With r²SCAN+rVV10 with HSE06 band edges, we obtain for monolayer Bi2Se3 on Ta(100) (remark: the sheet didn't stay whole; this method failed a lab check: a barrier's change between two contacts, against spectra) an E_F − E_v at the interface of 1.46 eV.

Calculations on the Ge–AlGaAs (Al content 6.25%) heterointerface (substrate: GaAs(110)) with HSE06+SOC (remark: this method failed a lab check: barrier for electrons) yield a barrier height for electrons going from Ge to Al0.0625Ga0.9375As of 0.0380 eV.

Calculations on Fm-3m PaAs(100) on F-43m BP(100) with r²SCAN+rVV10 yield a shortest distance across the interface of 2.11 Å and an interface dipole Δ of -1.32 eV.

Calculations on Pm-3m YMg(110) on R3m InGaZnO4(11-20) with r²SCAN+rVV10 yield a shortest distance across the interface of 2.04 Å and an interface dipole Δ of -0.195 eV.